Calculated properties

When the gas-phase reaction AlCl3(NH3) → AlCl3 + NH3 is calculated with a collision-limit estimate on r2SCAN-D4//PBE0-D3(BJ) (remark: not checked against measurements), the maximum possible log10 k∞ at 200 °C, k∞ in s⁻¹ is -0.1, the maximum possible log10 k∞ at 300 °C, k∞ in s⁻¹ is 2.9 and the maximum possible log10 k∞ at 400 °C, k∞ in s⁻¹ is 5.0.
When an O atom (of a hydroxyl; neighbours Zn at 2.00 Å (which has 5 O), Zn at 2.07 Å (4 O), In at 2.16 Å (6 O); H at 0.994 Å; 0.99 Å from the defect) at interstitial H (charge +1; as a hydroxyl; nearest metals Zn at 2.3 Å, Zn at 2.4 Å, Zn at 2.5 Å, In at 2.5 Å and In at 2.7 Å) in InGaZnO₄ (amorphous) is calculated with LAK with a full core hole on r2SCAN geometries (remark: such values missed their lab check; a learned potential made the glass), the oxygen K-edge absorption threshold shift ΔE relative to the same atom in the absence of the defect is 2.33 eV and the shift in the center of gravity of the O K-edge absorption relative to the same atom without the defect is 1.17 eV.
When gaseous Rh(allyl)3 (name: tris(allyl)rhodium) is calculated with binary-encounter-Bethe (BEB) theory on Hartree-Fock orbitals with an ωB97M-V threshold (remark: not checked against measurements; Hartree-Fock's electronic state may differ from DFT's), the peak electron-impact TICS is 27.6 Å² and the electron energy at the ionization cross section maximum is 75 eV.
We ran rev-vdW-DF2 on CHNH adsorbed on W(110) and found that its net atoms-in-molecules (AIM) charge of the adsorbate is -1.11 e, its ΔΦ upon adsorption (1 adsorbate per 1.14 nm²) is -0.55 eV and its upper end of the adsorbate's harmonic vibrational spectrum is 3308 cm^-1.